First-principles data

When CoGaV₃Se₈ (cobalt gallium vanadium selenide) (#160) is calculated with DFT-r2SCAN, the maximum local magnetic moment is 1.58 μB, the μ_0M_s is 0.22 T and the energy by which FM order is favored over the best competing order is 4 meV per magnetic atom.
When intermetallic MgPt₂Al (#225) is calculated with DFT-r2SCAN, the magnetization M is 0.00 μB/atom.
We ran r²SCAN0 on NaLiCl2 (P4/nmm) and found that its computed electronic band gap is 7.34 eV.
When Fe3Cr3O8 (C2/m) is calculated with r²SCAN+U, the computed min. direct gap is 2.01 eV.
We ran DFT-r2SCAN on W2BeB2 (Immm) and found that its mass density is 13.48 g/cc, its energy relative to the most stable decomposition products is 31 meV per atom, its atomization energy per atom is 6.76 eV atom⁻¹ and its total density of states (TDOS) at EF is 0.35 per eV per atom.
When TlMn₃O₆ (thallium manganese oxide) (#12) is calculated with r²SCAN+U, the average volume per atom is 13.7 Å³ per atom.
We ran r²SCAN+rVV10 on GdGaF₆ (gadolinium gallium fluoride) (#148) and found that its magnetization M is 0.88 μB/atom.
When Lu(OH)₃·H₂O (#1) is calculated with r²SCAN+D4, the magnetization M is 0.00 μB/atom.